{"formula": "amorphous Si3N4 with 4.3 F and 4.3 NH per nm²", "case": "etch step (*N)SiF3 + Cl(g) → *N• + SiClF3(g) (Cl• breaking the last Si-N back bond, from the Si side; once the site has reacted with 2 HF), at a site where one Si atom starts bonded to F at 1.57, F at 1.58, F at 1.58, N at 1.67 Å, 1.16 nm² cell", "xc": "RPBE//r2SCAN+rVV10", "remark": "not checked against measurements; its edge-sharing tetrahedra may be unusually reactive; one patch of a glass that a learned potential made; one site of one small amorphous model; the product is barely a minimum; the surface is metastable, as it has a lower form", "energy change on desorption of the gaseous product [eV]": -0.11}